Calculations on PtAg2NiSi4 in Pm with MACE-MPA-0 (machine-learned potential) yield a Hill shear modulus of 25.94 GPa, a Young's modulus E in the Hill approximation of 69.90 GPa, an isotropic Poisson ratio (VRH) of 0.347, an aggregate compressional wave velocity V_P of 3.966 km/s, a v_t (polycrystal) of 1.918 km/s and an elastic-constant Debye temperature T_D of 249.0 K.
With r²SCAN, we obtain for WO3 in Pm-3m a Hill shear modulus of 136.0 GPa, a Young's modulus E in the Hill approximation of 346.6 GPa, an elastic stiffness constant C11 of 663.1 GPa, an elastic stiffness constant C12 of 51.76 GPa and an elastic stiffness constant C44 of 73.55 GPa.
With PET-OMAD-S (machine-learned potential), we obtain for NaSb3O9 in P6/mmm, #191 a Hill shear modulus of 61.36 GPa, a Young's modulus E in the Hill approximation of 160.1 GPa, an elastic stiffness constant C11 of 275.4 GPa, an elastic stiffness constant C12 of 99.49 GPa, an elastic stiffness constant C13 of 28.09 GPa and an elastic stiffness constant C33 of 365.9 GPa.
Calculations on Al4SbAs3 in Amm2, #38 with SevenNet-l3i5 (machine-learned potential) yield a Hill shear modulus of 28.38 GPa and a Young's modulus E in the Hill approximation of 73.54 GPa.